Relaxed structures from a DFT study of O on As's site at the Ga core of the Frank partial of vacancy type in GaAs (F-43m)

They can include metastable forms and reference structures, such as a clean host or a free molecule. Learned potentials proposed many of the starting structures, and made any amorphous part.

The defect in the dipole's cell (As307Ga308O, charge +1), relaxed in r2SCAN:
616
Lattice="21.3215 -21.2769 -1.8854 20.0624 21.2769 1.9412 0 0 16.0337" pbc="T T T"
As 23.973 -11.877 0.049
Ga 26.293 -11.042 0.026
As 26.298 -8.583 0.029
Ga 28.547 -7.613 0
As 33.07 -7.455 0.021
Ga 35.266 -6.258 0.027
As 28.514 -5.204 0.018
Ga 24.008 -4.542 0.04
As 7.915 -4.171 0.036
Ga 30.556 -3.877 0.026
As 35.273 -3.734 0.033
Ga 10.279 -3.615 -0.026
Ga 3.353 -2.948 0.018
Ga 37.622 -2.843 0.024
As 24.099 -2.106 0.04
Ga 29.537 -1.697 0.034
Ga 26.359 -1.215 0.024
As 3.496 -0.469 0.038
As 37.705 -0.352 0.031
As 19.103 -18.343 0.086
Ga 21.492 -17.585 0.088
As 21.585 -15.122 0.071
Ga 23.943 -14.341 0.058
Ga 16.946 -14.103 0.078
As 17.002 -11.638 0.074
Ga 19.348 -10.951 0.066
Ga 12.428 -10.401 0.09
As 19.378 -8.5 0.064
As 12.428 -7.945 0.112
Ga 21.701 -7.754 0.052
Ga 14.803 -7.39 0.071
Ga 7.862 -6.639 0.064
As 21.708 -5.308 0.053
As 14.843 -4.959 0.067
Ga 17.19 -4.33 0.07
As 17.245 -1.911 0.091
Ga 19.559 -1.173 0.07
Ga 12.706 -0.596 0.098
Ga 14.955 2.115 0.217
As 12.601 1.735 0.874
Ga 9.476 7.567 1.785
As 7.364 6.177 1.938
As 14.092 7.652 1.922
As 9.538 10.028 1.872
As 16.305 11.022 1.942
Ga 11.691 11.332 1.907
As 18.627 14.32 1.922
Ga 20.954 15.12 1.899
As 21.041 17.573 1.925
Ga 27.463 -14.294 2.033
As 27.478 -11.791 2.038
Ga 29.691 -10.623 2.011
As 29.767 -8.158 2.027
Ga 25.154 -7.767 2.037
Ga 31.897 -6.781 2.033
As 25.152 -5.315 2.04
Ga 27.41 -4.385 2.022
As 31.887 -4.271 2.033
As 4.504 -3.83 2.023
Ga 6.897 -3.164 2.034
Ga 34.048 -2.932 2.034
As 27.726 -1.952 2.028
Ga 22.994 -1.244 2.05
As 7.172 -0.657 2.022
As 34.062 -0.306 2.033
Ga 4.814 0.31 2.02
Ga 38.939 0.458 2.038
Ga 31.868 0.994 2.029
As 22.987 1.185 2.049
Ga 25.291 1.968 2.043
As 4.969 2.811 2.008
As 32.154 3.476 2.026
Ga 7.379 3.597 2.021
Ga 34.538 4.031 2.024
As 25.294 4.38 2.045
As 18.537 4.523 2.044
Ga 27.643 4.929 2.032
Ga 20.824 5.303 2.029
As 34.651 6.518 2.018
As 27.722 7.363 2.024
As 20.846 7.744 1.996
Ga 30.101 7.866 2.023
Ga 23.159 8.484 2.015
Ga 16.336 8.579 1.96
As 30.122 10.325 2.019
As 23.188 10.929 2.009
Ga 25.529 11.604 2.011
Ga 18.604 11.862 1.95
As 25.557 14.053 2.007
As 22.68 -18.419 2.097
Ga 17.935 -17.494 2.092
As 25.12 -15.154 2.065
As 18.063 -15.015 2.082
Ga 20.425 -14.281 2.076
As 20.481 -11.817 2.068
As 13.547 -11.336 2.081
Ga 22.818 -11.047 2.055
Ga 15.9 -10.718 2.079
As 22.844 -8.588 2.052
As 15.92 -8.267 2.081
As 8.911 -7.561 2.1
Ga 18.268 -7.623 2.07
Ga 11.276 -6.96 2.09
As 18.294 -5.186 2.074
As 11.314 -4.479 2.08
Ga 20.608 -4.453 2.061
Ga 13.727 -4.117 2.073
As 20.688 -2.015 2.064
As 13.704 -1.722 2.078
Ga 16.083 -1.078 2.083
As 16.255 1.314 2.093
Ga 18.522 2.092 2.063
Ga 13.993 5.258 2.127
As 11.569 4.742 2.542
As 12.745 1.494 3.389
As 10.853 6.884 3.663
Ga 12.902 8.278 3.905
As 12.897 10.712 3.921
Ga 15.137 11.767 3.947
As 15.131 14.247 3.926
As 22.135 14.242 3.914
Ga 17.427 15.147 3.894
As 17.484 17.609 3.922
Ga 19.839 18.424 3.896
As 19.964 20.889 3.932
Ga 26.279 -11.042 4.043
As 26.286 -8.581 4.044
Ga 28.517 -7.58 4.023
As 33.081 -7.466 4.036
As 28.499 -5.182 4.034
Ga 24.013 -4.545 4.048
Ga 30.552 -3.873 4.036
As 35.275 -3.734 4.038
Ga 3.377 -2.974 4.027
Ga 37.624 -2.844 4.045
Ga 29.535 -1.694 4.017
Ga 26.364 -1.225 4.045
As 3.501 -0.491 4.003
As 37.705 -0.352 4.043
Ga 1.163 0.385 3.99
As 30.529 0.502 4.038
Ga 35.351 0.517 4.03
Ga 15.042 2.11 4.029
As 35.615 3.046 4.032
Ga 3.75 3.645 3.994
As 21.913 4.465 4.045
Ga 31.123 4.48 4.044
Ga 17.432 5.346 4.045
As 31.211 6.938 4.028
Ga 33.576 7.481 4.026
As 24.256 7.669 4.045
As 17.439 7.781 3.986
Ga 26.607 8.278 4.007
Ga 19.733 8.582 3.997
As 26.64 10.711 4.007
As 19.743 11.033 3.964
Ga 29.014 11.255 4.021
Ga 22.064 11.779 4.011
Ga 24.486 14.985 4.012
As 19.108 -18.352 4.097
Ga 21.495 -17.59 4.102
As 21.583 -15.126 4.083
Ga 23.939 -14.346 4.073
Ga 16.945 -14.111 4.085
As 23.964 -11.88 4.062
As 17.003 -11.645 4.079
Ga 19.349 -10.953 4.074
Ga 12.436 -10.392 4.07
As 19.381 -8.502 4.071
As 12.44 -7.937 4.055
Ga 21.704 -7.757 4.059
Ga 14.808 -7.37 4.09
Ga 7.78 -6.636 4.115
Ga 35.278 -6.258 4.051
As 21.712 -5.311 4.061
As 14.836 -4.933 4.098
Ga 17.188 -4.324 4.079
As 7.88 -4.174 4.068
As 24.102 -2.11 4.054
As 17.245 -1.905 4.07
Ga 19.559 -1.163 4.059
Ga 12.704 -0.792 4.136
As 26.396 1.157 4.05
As 19.562 1.269 4.094
Ga 21.86 2.027 4.054
As 8.552 2.594 4.051
As 28.735 4.122 4.054
As 15.172 4.503 4.086
Ga 24.212 5.225 4.067
Ga 10.256 -3.651 4.188
Ga 8.234 0.087 4.159
Ga 11.029 3.083 4.255
As 10.345 -1.233 4.819
Ga 28.611 1.831 4.804
Ga 20.739 15.263 5.575
Ga 9.561 7.326 5.786
As 9.603 9.877 5.829
As 7.351 6.141 5.899
As 14.004 7.528 5.939
Ga 11.689 11.312 5.922
As 18.566 14.297 5.936
As 21.034 17.615 5.94
Ga 27.497 -14.314 6.045
As 27.493 -11.806 6.034
Ga 29.719 -10.666 5.954
As 29.778 -8.186 6
Ga 25.15 -7.763 6.05
Ga 31.895 -6.779 6.032
Ga 27.408 -4.377 6.043
As 31.887 -4.266 6.04
Ga 34.064 -2.948 6.046
As 27.744 -1.948 6.045
As 34.122 -0.337 6.043
Ga 4.664 0.331 6.03
Ga 31.928 0.873 6.039
Ga 25.22 1.92 6.044
As 4.953 2.811 5.997
As 32.152 3.412 6.035
Ga 7.378 3.592 6.018
Ga 34.525 4.021 6.036
As 25.341 4.353 6.038
Ga 27.672 5.065 6.037
As 34.649 6.508 6.031
As 27.711 7.462 6.027
As 20.861 7.76 6.005
Ga 30.108 7.884 6.027
Ga 16.261 8.519 5.984
As 30.131 10.337 6.023
As 16.295 10.985 5.962
Ga 25.53 11.586 6.007
Ga 18.611 11.826 5.971
As 22.693 -18.415 6.108
Ga 17.937 -17.499 6.101
As 25.139 -15.154 6.073
As 18.061 -15.018 6.091
Ga 20.421 -14.281 6.085
As 20.479 -11.817 6.078
As 13.537 -11.316 6.086
Ga 22.813 -11.045 6.067
Ga 15.899 -10.731 6.083
As 22.841 -8.586 6.064
As 15.922 -8.286 6.081
As 8.958 -7.578 6.075
Ga 18.267 -7.628 6.077
Ga 11.349 -7.093 6.085
As 25.151 -5.312 6.053
As 18.29 -5.193 6.079
As 11.407 -4.667 6.09
Ga 20.604 -4.46 6.066
As 4.377 -3.97 6.053
Ga 13.744 -4.011 6.105
Ga 6.779 -3.245 6.069
As 20.66 -2.024 6.069
As 13.853 -1.566 6.145
Ga 22.971 -1.256 6.056
Ga 16.204 -1.031 6.09
As 6.894 -0.692 6.084
Ga 38.957 0.445 6.05
As 22.943 1.172 6.054
As 16.061 1.374 6.135
Ga 18.392 2.117 6.082
As 18.513 4.548 6.071
Ga 13.906 5.078 6.074
Ga 20.812 5.308 6.05
Ga 23.15 8.555 6.056
As 23.16 11.04 6.078
As 25.442 14.033 6.076
As 12.114 3.435 6.387
As 10.378 -1.191 7.345
Ga 28.611 1.832 7.277
As 10.71 6.862 7.841
Ga 12.836 8.201 7.934
As 12.882 10.665 7.93
As 15.155 14.243 7.943
As 17.495 17.603 7.939
Ga 26.291 -11.042 8.043
As 26.294 -8.584 8.048
Ga 28.541 -7.613 8.02
As 33.079 -7.453 8.04
As 28.512 -5.205 8.036
Ga 30.553 -3.877 8.046
Ga 10.272 -3.619 7.986
Ga 3.353 -2.959 8.041
Ga 26.361 -1.219 8.039
Ga 8.317 0.182 7.957
Ga 1.167 0.391 8.024
As 30.53 0.5 8.038
As 26.397 1.161 8.037
As 8.585 2.804 8.041
As 35.616 3.041 8.039
Ga 3.771 3.646 8.001
As 28.735 4.125 8.021
As 21.923 4.458 8.044
Ga 31.124 4.481 8.025
Ga 24.224 5.202 8.022
As 31.211 6.939 8.028
Ga 33.572 7.494 8.03
As 24.271 7.639 8.025
As 17.49 7.827 7.982
Ga 26.615 8.279 8.049
Ga 19.794 8.659 7.997
As 26.634 10.711 8.031
As 19.837 11.151 7.989
Ga 29.008 11.242 8.026
Ga 15.117 11.756 7.956
Ga 17.468 15.142 7.972
Ga 19.861 18.389 7.975
As 19.995 20.864 7.951
As 19.113 -18.361 8.103
Ga 21.494 -17.585 8.103
As 21.585 -15.123 8.087
Ga 23.942 -14.342 8.074
Ga 16.947 -14.105 8.095
As 23.972 -11.878 8.066
As 17.002 -11.639 8.091
Ga 19.348 -10.951 8.083
Ga 12.431 -10.403 8.103
As 19.379 -8.501 8.081
As 12.439 -7.948 8.114
Ga 21.701 -7.755 8.069
Ga 14.811 -7.39 8.08
Ga 7.852 -6.64 8.062
Ga 35.282 -6.263 8.058
As 21.708 -5.309 8.07
As 14.846 -4.959 8.081
Ga 24.009 -4.543 8.057
Ga 17.192 -4.328 8.085
As 7.904 -4.18 8.056
As 35.278 -3.737 8.055
Ga 37.63 -2.851 8.059
As 24.1 -2.108 8.056
As 17.246 -1.908 8.107
Ga 29.537 -1.697 8.052
Ga 19.56 -1.17 8.085
Ga 12.704 -0.59 8.113
As 3.498 -0.481 8.057
As 37.706 -0.36 8.054
Ga 35.353 0.513 8.056
As 19.569 1.263 8.054
Ga 21.865 2.021 8.058
As 15.13 4.539 8.116
Ga 17.408 5.381 8.079
Ga 22.151 12.083 8.12
Ga 24.198 14.795 8.12
Ga 14.967 2.13 8.232
Ga 10.735 4.352 8.163
O 22.354 14.063 8.402
As 12.61 1.746 8.882
Ga 9.476 7.569 9.799
Ga 21.209 14.929 9.815
As 14.102 7.658 9.937
As 9.538 10.029 9.887
Ga 11.691 11.334 9.923
As 18.763 14.308 9.894
As 21.096 17.444 9.898
Ga 27.463 -14.295 10.048
Ga 29.691 -10.623 10.027
As 29.767 -8.158 10.042
Ga 31.898 -6.782 10.048
Ga 27.408 -4.385 10.04
As 4.506 -3.846 10.046
As 27.725 -1.953 10.046
As 7.172 -0.661 10.045
Ga 4.818 0.311 10.037
Ga 31.869 0.994 10.046
As 4.971 2.811 10.023
As 32.155 3.476 10.043
Ga 7.38 3.6 10.03
Ga 34.54 4.029 10.042
As 25.299 4.37 10.046
Ga 27.646 4.928 10.045
Ga 20.827 5.314 10.043
As 7.364 6.179 9.951
As 34.652 6.516 10.035
As 27.726 7.362 10.035
As 20.849 7.76 10.014
Ga 30.105 7.863 10.036
Ga 23.156 8.497 10.014
Ga 16.347 8.585 9.978
As 30.125 10.321 10.03
As 16.316 11.026 9.962
As 23.205 10.955 10.034
Ga 18.614 11.865 9.975
As 25.543 14.025 10.036
As 22.679 -18.423 10.107
Ga 17.938 -17.498 10.104
As 25.12 -15.154 10.081
As 18.064 -15.018 10.096
Ga 20.425 -14.281 10.092
As 20.481 -11.817 10.085
As 27.478 -11.791 10.053
As 13.547 -11.335 10.096
Ga 22.817 -11.047 10.073
Ga 15.9 -10.717 10.095
As 22.842 -8.589 10.071
As 15.919 -8.266 10.096
Ga 25.152 -7.768 10.055
As 8.945 -7.567 10.08
Ga 18.268 -7.623 10.086
Ga 11.3 -6.96 10.086
As 25.15 -5.316 10.058
As 18.294 -5.186 10.09
As 11.319 -4.477 10.09
Ga 20.608 -4.453 10.077
As 31.888 -4.272 10.05
Ga 13.73 -4.112 10.084
Ga 6.892 -3.171 10.06
Ga 34.051 -2.934 10.052
As 20.688 -2.016 10.079
As 13.706 -1.716 10.092
Ga 22.994 -1.246 10.065
Ga 16.085 -1.073 10.098
As 34.062 -0.308 10.05
Ga 38.964 0.432 10.05
As 22.988 1.183 10.063
As 16.259 1.32 10.109
Ga 25.294 1.96 10.052
Ga 18.525 2.1 10.078
As 18.541 4.533 10.06
Ga 14.001 5.264 10.142
Ga 25.553 11.585 10.054
As 11.576 4.747 10.554
As 12.748 1.5 11.4
As 10.855 6.887 11.675
Ga 12.904 8.281 11.918
As 12.901 10.715 11.933
As 15.201 14.25 11.924
Ga 17.542 15.125 11.915
As 17.517 17.587 11.934
Ga 19.897 18.326 11.916
As 19.982 20.823 11.931
Ga 28.518 -7.58 12.039
As 33.096 -7.466 12.041
Ga 35.303 -6.263 12.04
As 35.287 -3.738 12.046
Ga 3.363 -2.963 12.038
Ga 29.535 -1.694 12.035
As 3.506 -0.482 12.014
Ga 1.165 0.377 11.986
Ga 35.358 0.513 12.043
Ga 15.044 2.112 12.044
As 35.617 3.043 12.048
Ga 3.749 3.644 12.007
As 31.211 6.938 12.045
Ga 33.576 7.481 12.042
As 24.27 7.639 12.024
As 17.443 7.781 12.004
Ga 26.617 8.267 12.023
Ga 19.737 8.59 12.023
As 26.659 10.697 12.041
As 19.759 11.037 11.989
Ga 29.028 11.249 12.036
Ga 15.141 11.774 11.962
Ga 22.094 11.776 12.047
As 22.16 14.224 11.976
Ga 24.499 14.957 12.047
As 19.106 -18.348 12.113
Ga 21.494 -17.59 12.112
As 21.584 -15.126 12.098
Ga 23.94 -14.346 12.089
Ga 16.944 -14.109 12.099
As 23.965 -11.88 12.079
As 17.001 -11.643 12.096
Ga 19.348 -10.953 12.091
Ga 26.28 -11.042 12.06
Ga 12.44 -10.39 12.088
As 26.287 -8.581 12.061
As 19.378 -8.502 12.09
As 12.44 -7.934 12.07
Ga 21.702 -7.757 12.077
Ga 14.808 -7.368 12.105
Ga 7.869 -6.635 12.096
As 21.711 -5.311 12.078
As 28.498 -5.182 12.052
As 14.835 -4.931 12.112
Ga 24.012 -4.545 12.065
Ga 17.188 -4.324 12.095
As 7.902 -4.164 12.087
Ga 30.551 -3.874 12.051
Ga 37.643 -2.856 12.053
As 24.102 -2.11 12.07
As 17.245 -1.904 12.084
Ga 19.559 -1.164 12.073
Ga 26.363 -1.224 12.061
As 37.712 -0.361 12.051
As 30.529 0.502 12.055
As 26.395 1.157 12.066
As 19.561 1.268 12.108
Ga 21.859 2.024 12.067
As 8.559 2.611 12.06
As 28.734 4.122 12.07
As 15.174 4.505 12.103
As 21.914 4.461 12.055
Ga 31.122 4.48 12.061
Ga 24.218 5.204 12.064
Ga 17.434 5.348 12.064
Ga 10.271 -3.639 12.198
Ga 12.711 -0.784 12.153
Ga 8.253 0.111 12.166
Ga 11.033 3.091 12.267
As 10.355 -1.221 12.836
Ga 28.61 1.83 12.821
Ga 9.563 7.327 13.8
As 9.605 9.877 13.844
As 7.353 6.144 13.915
Ga 11.693 11.312 13.933
Ga 29.723 -10.666 13.969
As 29.784 -8.186 14.012
Ga 31.904 -6.779 14.037
Ga 4.67 0.338 14.043
As 4.954 2.818 14.012
Ga 7.38 3.598 14.032
As 34.648 6.509 14.048
As 13.995 7.523 13.953
As 27.712 7.457 14.048
As 20.859 7.734 14.021
Ga 30.108 7.884 14.044
Ga 16.25 8.512 13.996
Ga 23.172 8.472 14.039
As 30.136 10.337 14.043
As 23.2 10.911 14.046
As 16.287 10.977 13.973
Ga 25.542 11.58 14.042
Ga 18.595 11.835 13.984
As 25.577 14.032 14.048
As 18.636 14.298 13.955
Ga 20.965 15.098 13.952
As 21.052 17.551 13.954
As 22.692 -18.408 14.123
Ga 17.932 -17.491 14.113
As 25.14 -15.152 14.091
As 18.06 -15.012 14.107
Ga 20.422 -14.282 14.101
Ga 27.499 -14.314 14.063
As 20.479 -11.817 14.095
As 27.495 -11.806 14.051
As 13.536 -11.313 14.106
Ga 22.814 -11.045 14.083
Ga 15.898 -10.729 14.101
As 22.841 -8.586 14.081
As 15.915 -8.284 14.101
Ga 25.151 -7.763 14.067
As 8.973 -7.573 14.1
Ga 18.262 -7.628 14.095
Ga 11.358 -7.09 14.108
As 25.151 -5.311 14.07
As 18.288 -5.193 14.096
As 11.409 -4.662 14.107
Ga 20.602 -4.46 14.083
Ga 27.407 -4.376 14.061
As 31.889 -4.267 14.052
Ga 13.745 -4.011 14.121
As 4.472 -3.849 14.057
Ga 6.841 -3.163 14.085
Ga 34.068 -2.951 14.052
As 20.659 -2.025 14.085
As 27.742 -1.946 14.063
Ga 22.97 -1.256 14.072
Ga 16.205 -1.034 14.107
As 6.927 -0.637 14.102
As 34.124 -0.338 14.055
Ga 38.957 0.451 14.058
Ga 31.929 0.873 14.054
As 22.941 1.172 14.069
Ga 25.218 1.92 14.06
Ga 18.388 2.108 14.098
As 32.151 3.413 14.052
Ga 34.524 4.021 14.051
As 25.338 4.352 14.052
As 18.508 4.535 14.088
Ga 13.9 5.074 14.088
Ga 27.671 5.061 14.055
Ga 20.807 5.291 14.063
As 13.856 -1.566 14.161
As 16.056 1.369 14.151
As 12.11 3.432 14.402
Ga 28.609 1.831 15.295
As 10.384 -1.187 15.363
As 10.707 6.861 15.859
As 12.877 10.662 15.946
As 15.143 14.241 15.949
Ga 17.455 15.131 15.944
As 17.501 17.599 15.95
Ga 19.868 18.407 15.945
Ga 8.338 0.209 15.981
Ga 1.162 0.4 16.031
Ga 3.772 3.648 16.018
As 28.733 4.124 16.041
Ga 31.122 4.482 16.042
Ga 24.225 5.192 16.045
As 31.209 6.941 16.048
Ga 33.57 7.496 16.048
As 17.447 7.777 15.998
Ga 12.831 8.199 15.95
Ga 19.74 8.578 16.012
As 19.749 11.028 15.995
Ga 29.015 11.248 16.046
Ga 15.11 11.754 15.964
Ga 22.07 11.788 16.03
As 22.118 14.242 15.964
Ga 24.465 14.963 16.029
As 19.993 20.878 15.952
As 30.53 0.5 16.054
Ga 35.351 0.515 16.069
As 26.393 1.167 16.058
As 19.566 1.258 16.071
Ga 21.862 2.017 16.076
As 8.587 2.818 16.062
As 35.614 3.044 16.055
As 15.11 4.519 16.134
As 21.922 4.452 16.062
Ga 17.386 5.346 16.097
As 24.271 7.622 16.051
Ga 26.611 8.271 16.069
As 26.643 10.705 16.055
Ga 10.735 4.354 16.18
